Relaxed structures from a DFT study of the reaction H2O(g) → OH* + H* (dissociative adsorption; OH goes to the Sn atom and H to the Ge atom) at neighbouring atoms of two dimers in one row (bare Ge and bare Sn) on clean Ge(001)-2×1

They can include metastable forms and reference structures, such as a clean host or a free molecule. Learned potentials proposed many of the starting structures, and made any amorphous part.

A slab (Ge111H34OSn), relaxed in r2SCAN+rVV10 with the first 64 atoms held:
147
Lattice="16.001 0 0 0 16.001 0 0 0 25" pbc="T T F"
H 2 0.829 6
H 6 0.829 6
H 10.001 0.829 6
H 14.001 0.829 6
H 2 3.171 6
H 6 3.171 6
H 10.001 3.171 6
H 14.001 3.171 6
H 2 4.829 6
H 6 4.829 6
H 10.001 4.829 6
H 14.001 4.829 6
H 2 7.171 6
H 6 7.171 6
H 10.001 7.171 6
H 14.001 7.171 6
H 2 8.83 6
H 6 8.83 6
H 10.001 8.83 6
H 14.001 8.83 6
H 2 11.172 6
H 6 11.172 6
H 10.001 11.172 6
H 14.001 11.172 6
H 2 12.83 6
H 6 12.83 6
H 10.001 12.83 6
H 14.001 12.83 6
H 2 15.172 6
H 6 15.172 6
H 10.001 15.172 6
H 14.001 15.172 6
Ge 2 2 7
Ge 6 2 7
Ge 10.001 2 7
Ge 14.001 2 7
Ge 2 6 7
Ge 6 6 7
Ge 10.001 6 7
Ge 14.001 6 7
Ge 2 10.001 7
Ge 6 10.001 7
Ge 10.001 10.001 7
Ge 14.001 10.001 7
Ge 2 14.001 7
Ge 6 14.001 7
Ge 10.001 14.001 7
Ge 14.001 14.001 7
Ge 0 2 8.414
Ge 4 2 8.414
Ge 8.001 2 8.414
Ge 12.001 2 8.414
Ge 0 6 8.414
Ge 4 6 8.414
Ge 8.001 6 8.414
Ge 12.001 6 8.414
Ge 0 10.001 8.414
Ge 4 10.001 8.414
Ge 8.001 10.001 8.414
Ge 12.001 10.001 8.414
Ge 0 14.001 8.414
Ge 4 14.001 8.414
Ge 8.001 14.001 8.414
Ge 12.001 14.001 8.414
Ge 4.063 0.002 9.822
Ge 7.984 0.002 9.824
Ge 12.053 0 9.825
Ge 15.989 0.003 9.82
Ge 4.013 4 9.824
Ge 7.936 3.999 9.823
Ge 12.011 3.999 9.825
Ge 15.935 4 9.824
Ge 4.065 7.999 9.823
Ge 7.991 8.001 9.829
Ge 12.054 8.001 9.828
Ge 15.989 7.999 9.822
Ge 4.023 12 9.825
Ge 7.94 12 9.824
Ge 12.014 12 9.821
Ge 15.941 12.001 9.819
Ge 2.033 0.004 11.141
Ge 1.967 4.002 11.143
Ge 9.966 3.997 11.145
Ge 2.034 7.999 11.14
Ge 1.973 12.002 11.135
Ge 9.973 11.994 11.141
Ge 10.028 8.016 11.167
Ge 10.02 15.992 11.153
Ge 6.027 0.001 11.328
Ge 14.032 0.008 11.314
Ge 5.97 4 11.33
Ge 13.969 3.999 11.33
Ge 6.03 8.001 11.33
Ge 14.031 7.992 11.319
Ge 5.978 12.001 11.338
Ge 13.975 11.999 11.319
Ge 2.002 2.002 12.533
Ge 10.003 1.997 12.541
Ge 2.002 6.001 12.533
Ge 10.001 5.997 12.534
Ge 2.007 10.003 12.524
Ge 2.003 14 12.523
Ge 9.994 13.986 12.524
Ge 10.015 10.019 12.558
Ge 6.006 2.001 12.791
Ge 14.004 1.999 12.788
Ge 6.006 5.999 12.792
Ge 14.002 5.997 12.79
Ge 6.014 9.996 12.797
Ge 14.005 9.991 12.769
Ge 6.009 14.008 12.794
Ge 14.005 14.01 12.76
Ge 3.916 1.874 14.126
Ge 11.921 1.872 14.134
Ge 0.088 2.128 14.126
Ge 8.088 2.153 14.143
Ge 0.088 5.866 14.128
Ge 8.091 5.851 14.137
Ge 3.916 6.13 14.126
Ge 11.916 6.124 14.126
Ge 3.912 9.873 14.127
Ge 11.928 9.876 14.109
Ge 0.088 10.117 14.102
Ge 8.096 10.097 14.149
Ge 0.083 13.879 14.105
Ge 8.095 13.906 14.134
Ge 3.907 14.131 14.125
Ge 11.905 14.122 14.052
Ge 0.991 0 14.907
Ge 9.005 0.031 14.883
Ge 3.015 4.002 14.915
Ge 11.012 3.999 14.927
Ge 0.992 7.994 14.909
Ge 9.012 7.971 14.885
Ge 3.004 12.002 14.929
Ge 11.224 12.009 15.099
Ge 3.376 0.001 15.737
Ge 0.628 3.996 15.742
Ge 3.378 8.001 15.739
Ge 11.389 8.004 15.726
Ge 0.595 11.997 15.708
Ge 11.388 15.972 15.701
Ge 8.624 4.003 15.756
Sn 8.605 12.009 16.035
H 13.442 11.916 16.637
O 12.532 12.146 16.886
H 12.562 13.077 17.151

A slab (Ge111H34OSn), relaxed in r2SCAN+rVV10 with the first 64 atoms held:
147
Lattice="16.001 0 0 0 16.001 0 0 0 25" pbc="T T F"
H 2 0.829 6
H 6 0.829 6
H 10.001 0.829 6
H 14.001 0.829 6
H 2 3.171 6
H 6 3.171 6
H 10.001 3.171 6
H 14.001 3.171 6
H 2 4.829 6
H 6 4.829 6
H 10.001 4.829 6
H 14.001 4.829 6
H 2 7.171 6
H 6 7.171 6
H 10.001 7.171 6
H 14.001 7.171 6
H 2 8.83 6
H 6 8.83 6
H 10.001 8.83 6
H 14.001 8.83 6
H 2 11.172 6
H 6 11.172 6
H 10.001 11.172 6
H 14.001 11.172 6
H 2 12.83 6
H 6 12.83 6
H 10.001 12.83 6
H 14.001 12.83 6
H 2 15.172 6
H 6 15.172 6
H 10.001 15.172 6
H 14.001 15.172 6
Ge 2 2 7
Ge 6 2 7
Ge 10.001 2 7
Ge 14.001 2 7
Ge 2 6 7
Ge 6 6 7
Ge 10.001 6 7
Ge 14.001 6 7
Ge 2 10.001 7
Ge 6 10.001 7
Ge 10.001 10.001 7
Ge 14.001 10.001 7
Ge 2 14.001 7
Ge 6 14.001 7
Ge 10.001 14.001 7
Ge 14.001 14.001 7
Ge 0 2 8.414
Ge 4 2 8.414
Ge 8.001 2 8.414
Ge 12.001 2 8.414
Ge 0 6 8.414
Ge 4 6 8.414
Ge 8.001 6 8.414
Ge 12.001 6 8.414
Ge 0 10.001 8.414
Ge 4 10.001 8.414
Ge 8.001 10.001 8.414
Ge 12.001 10.001 8.414
Ge 0 14.001 8.414
Ge 4 14.001 8.414
Ge 8.001 14.001 8.414
Ge 12.001 14.001 8.414
Ge 4.061 0.003 9.821
Ge 7.993 -0.001 9.829
Ge 12.056 0 9.83
Ge 15.986 0.002 9.823
Ge 4.01 3.999 9.82
Ge 7.94 3.999 9.821
Ge 12.022 3.995 9.818
Ge 15.936 4.001 9.824
Ge 4.059 8 9.818
Ge 7.993 8.003 9.826
Ge 12.057 8.004 9.827
Ge 15.985 8 9.822
Ge 4.017 12.001 9.826
Ge 7.943 12.001 9.827
Ge 12.014 12 9.826
Ge 15.936 12 9.824
Ge 2.031 0.001 11.143
Ge 1.967 3.999 11.143
Ge 9.98 3.987 11.129
Ge 2.029 8.001 11.139
Ge 1.968 12.002 11.142
Ge 10.032 8.016 11.162
Ge 9.976 11.989 11.153
Ge 10.031 15.984 11.171
Ge 6.028 0.009 11.321
Ge 14.029 0.004 11.326
Ge 5.967 4 11.319
Ge 13.971 4.003 11.334
Ge 6.025 8.001 11.314
Ge 14.03 7.998 11.325
Ge 5.975 12.005 11.332
Ge 13.97 11.997 11.333
Ge 1.996 2 12.534
Ge 9.992 2.001 12.547
Ge 1.998 6.002 12.529
Ge 10.009 5.983 12.498
Ge 1.995 10 12.529
Ge 1.999 14.001 12.532
Ge 9.98 10.018 12.569
Ge 9.997 13.972 12.558
Ge 5.996 2.009 12.787
Ge 13.996 2.002 12.792
Ge 6.001 6 12.769
Ge 13.992 6.005 12.796
Ge 6 9.993 12.777
Ge 13.992 9.99 12.791
Ge 5.997 14.018 12.781
Ge 14.003 14.006 12.783
Ge 8.115 5.868 14.046
Ge 3.911 1.875 14.126
Ge 11.909 1.881 14.138
Ge 0.082 2.128 14.129
Ge 8.068 2.172 14.147
Ge 0.089 5.873 14.127
Ge 3.919 6.127 14.115
Ge 11.895 6.145 14.123
Ge 3.914 9.88 14.111
Ge 11.913 9.862 14.143
Ge 0.086 10.128 14.126
Ge 8.066 10.097 14.135
Ge 0.086 13.872 14.124
Ge 8.068 13.934 14.131
Ge 3.914 14.137 14.124
Ge 11.928 14.125 14.133
Ge 0.984 -0.001 14.915
Ge 8.986 0.052 14.896
Ge 3.013 4.003 14.912
Ge 11.007 4.014 14.914
Ge 0.99 8.001 14.927
Ge 3.015 12.008 14.906
Ge 8.906 7.972 15.015
Ge 11.101 11.998 14.977
Ge 3.376 0.003 15.739
Ge 11.37 0.003 15.734
Ge 0.624 4.001 15.739
Ge 8.616 4.052 15.718
Ge 3.395 8.005 15.72
Ge 0.626 12.001 15.734
Ge 11.358 7.993 15.77
Sn 8.557 12.017 15.999
H 6.912 8.007 16.819
O 7.845 7.792 16.961
H 7.863 6.85 17.189

A slab (Ge111H34OSn), relaxed in r2SCAN+rVV10 with the first 64 atoms held:
147
Lattice="16.001 0 0 0 16.001 0 0 0 25" pbc="T T F"
H 2 0.829 6
H 6 0.829 6
H 10.001 0.829 6
H 14.001 0.829 6
H 2 3.171 6
H 6 3.171 6
H 10.001 3.171 6
H 14.001 3.171 6
H 2 4.829 6
H 6 4.829 6
H 10.001 4.829 6
H 14.001 4.829 6
H 2 7.171 6
H 6 7.171 6
H 10.001 7.171 6
H 14.001 7.171 6
H 2 8.83 6
H 6 8.83 6
H 10.001 8.83 6
H 14.001 8.83 6
H 2 11.172 6
H 6 11.172 6
H 10.001 11.172 6
H 14.001 11.172 6
H 2 12.83 6
H 6 12.83 6
H 10.001 12.83 6
H 14.001 12.83 6
H 2 15.172 6
H 6 15.172 6
H 10.001 15.172 6
H 14.001 15.172 6
Ge 2 2 7
Ge 6 2 7
Ge 10.001 2 7
Ge 14.001 2 7
Ge 2 6 7
Ge 6 6 7
Ge 10.001 6 7
Ge 14.001 6 7
Ge 2 10.001 7
Ge 6 10.001 7
Ge 10.001 10.001 7
Ge 14.001 10.001 7
Ge 2 14.001 7
Ge 6 14.001 7
Ge 10.001 14.001 7
Ge 14.001 14.001 7
Ge 0 2 8.414
Ge 4 2 8.414
Ge 8.001 2 8.414
Ge 12.001 2 8.414
Ge 0 6 8.414
Ge 4 6 8.414
Ge 8.001 6 8.414
Ge 12.001 6 8.414
Ge 0 10.001 8.414
Ge 4 10.001 8.414
Ge 8.001 10.001 8.414
Ge 12.001 10.001 8.414
Ge 0 14.001 8.414
Ge 4 14.001 8.414
Ge 8.001 14.001 8.414
Ge 12.001 14.001 8.414
Ge 4.061 0.003 9.821
Ge 7.993 -0.001 9.83
Ge 12.055 0 9.83
Ge 15.987 0.002 9.823
Ge 4.01 3.999 9.821
Ge 7.938 3.999 9.821
Ge 12.022 3.994 9.816
Ge 15.938 4 9.823
Ge 4.06 8 9.82
Ge 7.992 8.003 9.828
Ge 12.056 8.004 9.827
Ge 15.988 8 9.822
Ge 4.018 12 9.827
Ge 7.941 12.001 9.828
Ge 12.012 12 9.825
Ge 15.938 12.001 9.823
Ge 2.031 0 11.142
Ge 1.967 4 11.144
Ge 9.979 3.983 11.125
Ge 2.031 8.001 11.142
Ge 1.969 12 11.143
Ge 10.031 8.015 11.165
Ge 9.973 11.986 11.152
Ge 10.03 15.982 11.173
Ge 6.028 0.009 11.324
Ge 14.03 0.005 11.325
Ge 5.966 4.003 11.321
Ge 13.971 4.001 11.327
Ge 6.026 8.003 11.319
Ge 14.031 8 11.32
Ge 5.975 12.002 11.337
Ge 13.971 12.001 11.326
Ge 1.996 1.999 12.534
Ge 9.99 2 12.547
Ge 2 6.001 12.532
Ge 10.009 5.977 12.495
Ge 1.996 10 12.533
Ge 2.001 14 12.53
Ge 9.971 10.018 12.574
Ge 9.997 13.968 12.558
Ge 5.993 2.011 12.789
Ge 13.997 2.003 12.789
Ge 5.996 6.002 12.775
Ge 13.998 6.002 12.783
Ge 5.998 9.993 12.79
Ge 13.998 9.996 12.778
Ge 5.996 14.017 12.784
Ge 14.006 14.008 12.78
Ge 8.114 5.865 14.046
Ge 3.908 1.877 14.128
Ge 11.91 1.883 14.135
Ge 0.082 2.131 14.129
Ge 8.066 2.173 14.15
Ge 0.084 5.875 14.123
Ge 3.915 6.135 14.127
Ge 11.905 6.137 14.109
Ge 3.91 9.875 14.123
Ge 11.922 9.88 14.124
Ge 0.08 10.131 14.122
Ge 0.087 13.874 14.121
Ge 8.07 13.938 14.131
Ge 3.912 14.137 14.126
Ge 11.931 14.13 14.129
Ge 8.062 10.099 14.156
Ge 0.983 0.002 14.914
Ge 8.989 0.055 14.897
Ge 3.011 4.008 14.912
Ge 11.013 4.015 14.915
Ge 0.981 8.004 14.913
Ge 3.011 12.006 14.907
Ge 8.923 7.968 15
Ge 11.106 12.006 14.977
Ge 3.374 0.004 15.74
Ge 11.373 0.006 15.732
Ge 0.62 4.005 15.737
Ge 8.62 4.053 15.718
Ge 3.373 8.007 15.738
Ge 11.37 8.002 15.716
Ge 0.622 12.003 15.732
Sn 8.564 12.027 16.005
H 7.968 6.687 17.092
O 8.164 7.638 17.053
H 8.937 7.766 17.623

A slab (Ge111H36OSn), relaxed in r2SCAN+rVV10 with the first 64 atoms held:
149
Lattice="16.001 0 0 0 16.001 0 0 0 25" pbc="T T F"
H 2 0.829 6
H 6 0.829 6
H 10.001 0.829 6
H 14.001 0.829 6
H 2 3.171 6
H 6 3.171 6
H 10.001 3.171 6
H 14.001 3.171 6
H 2 4.829 6
H 6 4.829 6
H 10.001 4.829 6
H 14.001 4.829 6
H 2 7.171 6
H 6 7.171 6
H 10.001 7.171 6
H 14.001 7.171 6
H 2 8.83 6
H 6 8.83 6
H 10.001 8.83 6
H 14.001 8.83 6
H 2 11.172 6
H 6 11.172 6
H 10.001 11.172 6
H 14.001 11.172 6
H 2 12.83 6
H 6 12.83 6
H 10.001 12.83 6
H 14.001 12.83 6
H 2 15.172 6
H 6 15.172 6
H 10.001 15.172 6
H 14.001 15.172 6
Ge 2 2 7
Ge 6 2 7
Ge 10.001 2 7
Ge 14.001 2 7
Ge 2 6 7
Ge 6 6 7
Ge 10.001 6 7
Ge 14.001 6 7
Ge 2 10.001 7
Ge 6 10.001 7
Ge 10.001 10.001 7
Ge 14.001 10.001 7
Ge 2 14.001 7
Ge 6 14.001 7
Ge 10.001 14.001 7
Ge 14.001 14.001 7
Ge 0 2 8.414
Ge 4 2 8.414
Ge 8.001 2 8.414
Ge 12.001 2 8.414
Ge 0 6 8.414
Ge 4 6 8.414
Ge 8.001 6 8.414
Ge 12.001 6 8.414
Ge 0 10.001 8.414
Ge 4 10.001 8.414
Ge 8.001 10.001 8.414
Ge 12.001 10.001 8.414
Ge 0 14.001 8.414
Ge 4 14.001 8.414
Ge 8.001 14.001 8.414
Ge 12.001 14.001 8.414
Ge 4.055 0.005 9.816
Ge 7.993 0.003 9.826
Ge 12.055 0.001 9.827
Ge 15.984 0.002 9.824
Ge 4.018 4.001 9.826
Ge 7.941 3.999 9.825
Ge 12.015 3.995 9.821
Ge 15.943 3.999 9.82
Ge 4.058 7.997 9.819
Ge 7.986 8 9.823
Ge 12.045 8.001 9.824
Ge 15.987 8 9.823
Ge 4.019 12 9.829
Ge 7.956 12.001 9.826
Ge 12.018 12.001 9.824
Ge 15.94 12.001 9.823
Ge 2.029 0.001 11.143
Ge 1.97 4.001 11.143
Ge 9.975 3.995 11.144
Ge 2.03 8 11.145
Ge 1.97 12.001 11.145
Ge 10.019 8.011 11.158
Ge 9.983 11.992 11.156
Ge 10.029 15.982 11.164
Ge 6.021 0.018 11.309
Ge 14.027 -0.002 11.328
Ge 5.974 4.011 11.334
Ge 13.974 3.993 11.32
Ge 6.022 7.987 11.318
Ge 14.021 8.001 11.315
Ge 5.988 11.998 11.328
Ge 13.975 12.006 11.329
Ge 1.999 2.001 12.532
Ge 9.998 1.995 12.549
Ge 2.001 5.999 12.535
Ge 9.966 5.991 12.51
Ge 1.999 10 12.536
Ge 9.993 10.007 12.541
Ge 2 14.002 12.534
Ge 10.036 13.984 12.543
Ge 5.993 2.007 12.789
Ge 14.006 2 12.789
Ge 6.017 6.001 12.807
Ge 14.017 5.997 12.768
Ge 5.983 9.986 12.773
Ge 14.008 9.991 12.775
Ge 5.973 14.024 12.757
Ge 13.994 14.01 12.794
Ge 3.909 1.877 14.129
Ge 11.925 1.861 14.143
Ge 0.089 2.127 14.129
Ge 8.067 2.193 14.147
Ge 0.088 5.869 14.13
Ge 8.127 5.894 14.116
Ge 11.907 6.019 14.06
Ge 3.918 6.135 14.128
Ge 3.911 9.87 14.13
Ge 8.077 9.925 14.074
Ge 11.905 9.994 14.074
Ge 0.084 10.13 14.127
Ge 0.083 13.871 14.122
Ge 3.911 14.14 14.13
Ge 8.065 14.085 14.06
Ge 11.907 14.104 14.125
Ge 9.045 0.122 14.918
Ge 3.013 4.009 14.916
Ge 10.959 3.953 14.944
Ge 0.985 8.001 14.915
Ge 3.022 12.004 14.914
Ge 0.987 15.997 14.913
Ge 8.72 7.934 15.318
Ge 11.215 8 15.331
Ge 11.481 12.031 15.365
Sn 8.812 12.004 15.489
Ge 3.377 0.007 15.746
Ge 0.622 3.998 15.744
Ge 3.375 8.001 15.745
Ge 0.625 12.003 15.738
Ge 11.423 15.983 15.742
Ge 8.575 4.046 15.752
H 8.22 7.97 16.771
H 11.774 7.967 16.763
H 12.106 11.993 16.771
O 8.004 11.961 17.308
H 8.619 12.267 17.981

A slab (Ge111H34OSn), relaxed in r2SCAN+rVV10 with the first 64 atoms held:
147
Lattice="16.001 0 0 0 16.001 0 0 0 25" pbc="T T F"
H 2 0.829 6
H 6 0.829 6
H 10.001 0.829 6
H 14.001 0.829 6
H 2 3.171 6
H 6 3.171 6
H 10.001 3.171 6
H 14.001 3.171 6
H 2 4.829 6
H 6 4.829 6
H 10.001 4.829 6
H 14.001 4.829 6
H 2 7.171 6
H 6 7.171 6
H 10.001 7.171 6
H 14.001 7.171 6
H 2 8.83 6
H 6 8.83 6
H 10.001 8.83 6
H 14.001 8.83 6
H 2 11.172 6
H 6 11.172 6
H 10.001 11.172 6
H 14.001 11.172 6
H 2 12.83 6
H 6 12.83 6
H 10.001 12.83 6
H 14.001 12.83 6
H 2 15.172 6
H 6 15.172 6
H 10.001 15.172 6
H 14.001 15.172 6
Ge 2 2 7
Ge 6 2 7
Ge 10.001 2 7
Ge 14.001 2 7
Ge 2 6 7
Ge 6 6 7
Ge 10.001 6 7
Ge 14.001 6 7
Ge 2 10.001 7
Ge 6 10.001 7
Ge 10.001 10.001 7
Ge 14.001 10.001 7
Ge 2 14.001 7
Ge 6 14.001 7
Ge 10.001 14.001 7
Ge 14.001 14.001 7
Ge 0 2 8.414
Ge 4 2 8.414
Ge 8.001 2 8.414
Ge 12.001 2 8.414
Ge 0 6 8.414
Ge 4 6 8.414
Ge 8.001 6 8.414
Ge 12.001 6 8.414
Ge 0 10.001 8.414
Ge 4 10.001 8.414
Ge 8.001 10.001 8.414
Ge 12.001 10.001 8.414
Ge 0 14.001 8.414
Ge 4 14.001 8.414
Ge 8.001 14.001 8.414
Ge 12.001 14.001 8.414
Ge 4.054 0.005 9.815
Ge 7.99 0.001 9.825
Ge 12.055 0 9.827
Ge 15.986 0.002 9.823
Ge 4.016 4 9.824
Ge 7.939 4 9.824
Ge 12.015 3.995 9.82
Ge 15.943 3.999 9.819
Ge 4.057 7.997 9.819
Ge 7.985 8.002 9.826
Ge 12.045 8.002 9.827
Ge 15.987 7.999 9.822
Ge 4.019 12.001 9.828
Ge 7.956 11.999 9.831
Ge 12.018 11.999 9.828
Ge 15.941 12.002 9.821
Ge 2.029 0.002 11.143
Ge 1.97 4.001 11.142
Ge 9.975 3.992 11.141
Ge 2.029 8.001 11.145
Ge 1.97 12.002 11.144
Ge 10.021 8.006 11.167
Ge 9.989 11.986 11.17
Ge 10.029 15.981 11.162
Ge 6.018 0.019 11.307
Ge 14.028 0.002 11.324
Ge 5.971 4.009 11.331
Ge 13.976 3.994 11.317
Ge 6.018 7.987 11.32
Ge 14.023 8 11.314
Ge 5.984 12.001 11.329
Ge 13.977 12.01 11.328
Ge 1.999 2.002 12.531
Ge 10 1.993 12.544
Ge 1.999 6 12.533
Ge 9.956 5.989 12.516
Ge 1.996 10.002 12.534
Ge 1.999 14.003 12.533
Ge 9.962 9.996 12.569
Ge 10.024 13.979 12.551
Ge 5.993 2.008 12.787
Ge 14.006 2.003 12.786
Ge 6.011 5.999 12.804
Ge 14.019 5.997 12.765
Ge 5.97 9.988 12.772
Ge 14.014 9.993 12.772
Ge 5.969 14.027 12.757
Ge 13.995 14.015 12.791
Ge 3.909 1.877 14.128
Ge 11.924 1.875 14.134
Ge 0.088 2.129 14.127
Ge 8.067 2.196 14.142
Ge 0.087 5.868 14.129
Ge 8.113 5.886 14.116
Ge 11.915 6.034 14.064
Ge 3.914 6.135 14.127
Ge 3.903 9.871 14.13
Ge 8.041 9.927 14.1
Ge 11.926 10.014 14.087
Ge 0.084 10.131 14.125
Ge 0.082 13.873 14.12
Ge 3.908 14.14 14.131
Ge 8.052 14.084 14.07
Ge 11.915 14.117 14.125
Ge 9.044 0.123 14.909
Ge 3.011 4.008 14.914
Ge 10.966 3.968 14.934
Ge 0.981 8.001 14.912
Ge 3.018 12.006 14.915
Ge 0.986 15.998 14.912
Ge 8.7 7.926 15.316
Ge 11.22 8.012 15.343
Ge 11.516 12.045 15.398
Sn 8.826 12.006 15.491
Ge 3.376 0.008 15.746
Ge 0.619 3.997 15.744
Ge 3.37 8.001 15.744
Ge 0.619 12.005 15.738
Ge 11.422 15.999 15.73
Ge 8.583 4.043 15.752
H 8.2 7.949 16.769
O 7.99 11.972 17.298
H 8.595 12.28 17.979

A slab (Ge111H34OSn), relaxed in r2SCAN+rVV10 with the first 64 atoms held:
147
Lattice="16.001 0 0 0 16.001 0 0 0 25" pbc="T T F"
H 2 0.829 6
H 6 0.829 6
H 10.001 0.829 6
H 14.001 0.829 6
H 2 3.171 6
H 6 3.171 6
H 10.001 3.171 6
H 14.001 3.171 6
H 2 4.829 6
H 6 4.829 6
H 10.001 4.829 6
H 14.001 4.829 6
H 2 7.171 6
H 6 7.171 6
H 10.001 7.171 6
H 14.001 7.171 6
H 2 8.83 6
H 6 8.83 6
H 10.001 8.83 6
H 14.001 8.83 6
H 2 11.172 6
H 6 11.172 6
H 10.001 11.172 6
H 14.001 11.172 6
H 2 12.83 6
H 6 12.83 6
H 10.001 12.83 6
H 14.001 12.83 6
H 2 15.172 6
H 6 15.172 6
H 10.001 15.172 6
H 14.001 15.172 6
Ge 2 2 7
Ge 6 2 7
Ge 10.001 2 7
Ge 14.001 2 7
Ge 2 6 7
Ge 6 6 7
Ge 10.001 6 7
Ge 14.001 6 7
Ge 2 10.001 7
Ge 6 10.001 7
Ge 10.001 10.001 7
Ge 14.001 10.001 7
Ge 2 14.001 7
Ge 6 14.001 7
Ge 10.001 14.001 7
Ge 14.001 14.001 7
Ge 0 2 8.414
Ge 4 2 8.414
Ge 8.001 2 8.414
Ge 12.001 2 8.414
Ge 0 6 8.414
Ge 4 6 8.414
Ge 8.001 6 8.414
Ge 12.001 6 8.414
Ge 0 10.001 8.414
Ge 4 10.001 8.414
Ge 8.001 10.001 8.414
Ge 12.001 10.001 8.414
Ge 0 14.001 8.414
Ge 4 14.001 8.414
Ge 8.001 14.001 8.414
Ge 12.001 14.001 8.414
Ge 4.047 0 9.816
Ge 7.967 -0.001 9.824
Ge 12.034 0.004 9.833
Ge 15.971 0.002 9.831
Ge 4.024 3.997 9.824
Ge 7.963 4.001 9.829
Ge 12.046 4 9.812
Ge 15.959 3.999 9.812
Ge 4.041 8 9.813
Ge 7.966 8.002 9.817
Ge 12.041 7.999 9.827
Ge 15.972 8.001 9.828
Ge 4.032 12.002 9.835
Ge 7.969 11.998 9.842
Ge 12.031 11.999 9.826
Ge 15.955 12.002 9.814
Ge 1.98 3.998 11.144
Ge 10.018 3.991 11.136
Ge 2.018 8.003 11.144
Ge 9.999 8.023 11.144
Ge 1.977 12.002 11.144
Ge 2.021 15.999 11.144
Ge 10.014 12.006 11.179
Ge 9.994 15.984 11.16
Ge 14.003 -0.001 11.333
Ge 5.987 3.986 11.324
Ge 14.003 3.993 11.312
Ge 6.001 8.005 11.308
Ge 14.006 8.004 11.332
Ge 5.997 12.013 11.347
Ge 13.998 12.011 11.314
Ge 6.002 15.992 11.319
Ge 1.998 1.999 12.533
Ge 10.006 2.003 12.536
Ge 1.996 6.001 12.528
Ge 10.002 6.007 12.499
Ge 1.994 10.001 12.535
Ge 1.995 14.001 12.537
Ge 9.964 9.988 12.566
Ge 9.96 14.007 12.57
Ge 5.99 1.99 12.785
Ge 14.002 2.003 12.787
Ge 5.957 5.996 12.755
Ge 14.016 5.99 12.77
Ge 5.972 9.992 12.779
Ge 14 10.011 12.775
Ge 6.012 14.015 12.813
Ge 13.982 14.005 12.789
Ge 8.057 5.976 14.048
Ge 8.074 1.843 14.123
Ge 3.909 1.862 14.13
Ge 0.085 2.128 14.125
Ge 11.916 2.117 14.13
Ge 0.088 5.867 14.124
Ge 11.922 5.85 14.085
Ge 3.898 6.131 14.131
Ge 3.9 9.874 14.131
Ge 8.048 9.984 14.103
Ge 0.076 10.139 14.123
Ge 11.93 10.202 14.126
Ge 0.072 13.868 14.121
Ge 11.906 13.862 14.138
Ge 3.911 14.133 14.127
Ge 8.091 14.137 14.145
Ge 9.015 3.926 14.919
Ge 3.014 3.993 14.913
Ge 0.971 8.007 14.907
Ge 11.206 8.021 14.906
Ge 3.011 12.008 14.92
Ge 0.975 15.994 14.912
Ge 10.995 15.992 14.913
Ge 8.735 7.964 15.275
Sn 8.892 12.026 15.526
Ge 8.612 0.008 15.733
Ge 0.622 3.997 15.74
Ge 11.406 4.003 15.738
Ge 3.362 8.005 15.745
Ge 0.612 12.004 15.742
Ge 3.364 15.996 15.745
Ge 11.631 12.022 15.836
H 8.396 7.917 16.771
O 7.898 11.839 17.252
H 8.247 12.421 17.934
